With r²SCAN, we obtain for monoclinic ordered ZnAl1.5In0.5SiN4 (C2) a mixing energy relative to ZnAl2SiN4 and ZnIn2SiN4 in the I-42m structure of 16.15 meV per atom.